Task: estimate the RPBE ΔSCF on r2SCAN+rVV10 geometries result for a Br atom (bonded to Ti, and to Ru of the surface) of intact adsorbed TiBr4 on Ru(0001), with a quarter layer of O in hcp hollows (2×2) (coverage 0.99 per nm²) (remark: not checked against measurements; partly dissociated, with a bond stretched by over 18%; at best metastable, as a reacted form is lower; a bond of the surface opens).
Answer: ΔBE(Br 3d5/2) vs. Br bonded to Ti in TiBr4(g) (adsorbate-free surface work function Φ added) -2.13 eV

Task: estimate the r2SCAN ΔSCF on r2SCAN+rVV10 geometries result for a Br atom (in Br2Si; bonded to Si; one of 2 alike) of reacted SiBr4 (split into Br2Si (on Co and Si) and 2 × Br (on Co and Si)) on (111)-oriented CoSi2 with a bare surface ending in the atomic planes Si, Co, Si (coverage 0.91 per nm²) (remark: not checked against measurements; other products may be lower).
Answer: ΔBE(Br 3d5/2) vs. Br bonded to Si in SiBr4(g) (adsorbate-free surface work function Φ added) -2.39 eV, Br 3d5/2 BE shift, initial-state part (adsorbate-free surface WF added, reference: Br bonded to Si in gas-phase SiBr4) 0.00 eV and electronic relaxation part of the work-function-corrected bromine 3d5/2 XPS shift vs. Br attached to Si in SiBr4 vapour (Φ of the adsorbate-free surface added) -2.39 eV

Q: What does RPBE ΔSCF on r2SCAN+rVV10 geometries give for a Br atom (in BrSi; bonded to Si) of reacted SiBr4 (split into BrSi (on Mo) and 3 × Br (on Mo)) on clean Mo(110) (coverage 0.89 per nm²) (remark: not checked against measurements; other products may be lower; a charge-transfer final state, so the main line may lie higher)?
A: The ΔBE(Br 3d5/2) vs. Br bonded to Si in SiBr4(g) (adsorbate-free surface work function Φ added) is -2.94 eV.

Task: estimate the HSE06 ΔSCF on r2SCAN+rVV10 geometries result for a Br atom (no bond to the surface; accepting 4 H bonds from N) of reacted HBr (split into Br (with no bond to the surface) and H (on N)) on AlN(10-10) with coadsorbed NH2 and H, one on each first-layer Al and N atom, respectively (coverage 1.08 per nm²) (remark: not checked against measurements; other products may be lower).
Answer: Br 3d5/2 core-level shift (CLS) from the line of Br bound to H in gas-phase HBr -5.69 eV

Task: estimate the HSE06 ΔSCF on r2SCAN+rVV10 geometries result for a Br atom (in Br3Si; bonded to Si; one of 3 alike) of reacted SiBr4 (split into Br3Si (on O) and Br (on Hf)) on amorphous HfO2 with 6.7 OH per nm² (coverage 0.84 per nm²) (remark: not checked against measurements; one small patch, and a learned potential made the glass; other products may be lower).
Answer: Br 3d5/2 core-level shift (CLS) from the line of Br bound to Si in gas-phase SiBr4 -2.02 eV

Q: What does r2SCAN ΔSCF on r2SCAN+rVV10 geometries give for a Br atom (in AlBr; bonded to Al) of the adsorbed product of the step O-H* + O-AlBr2* → (O)2AlBr* + HBr (earlier: AlBr3 monomer binds at O-H and loses Br as HBr) on hydroxylated α-Al2O3(0001) slab carrying 15.3 bridging OH groups per square nanometer of surface (coverage 0.73 per nm²) (remark: not checked against measurements; the product may have lower forms)?
A: The Br 3d5/2 core-level shift (CLS) from the line of Br bound to Al in gas-phase AlBr3 is -3.19 eV, the initial-state contribution to the Br 3d5/2 core-level shift relative to Br bonded to Al in gas-phase AlBr3 is -2.51 eV and the final-state component ΔE_final of the Br 3d5/2 shift from Br bonded to Al in AlBr3 gas is -0.68 eV.

Task: estimate the r2SCAN ΔSCF on r2SCAN+rVV10 geometries result for a Br atom (bonded to Ti, and to 3 Rh of the surface) of intact adsorbed TiBr4 on clean Rh(111) (coverage 1.01 per nm²) (remark: not checked against measurements; partly dissociated, with a bond stretched by over 18%).
Answer: ΔBE(Br 3d5/2) vs. Br bonded to Ti in TiBr4(g) (adsorbate-free surface work function Φ added) -1.96 eV, Br 3d5/2 BE shift, initial-state part (adsorbate-free surface WF added, reference: Br bonded to Ti in gas-phase TiBr4) 0.67 eV and electronic relaxation part of the work-function-corrected bromine 3d5/2 XPS shift vs. Br attached to Ti in TiBr4 vapour (Φ of the adsorbate-free surface added) -2.63 eV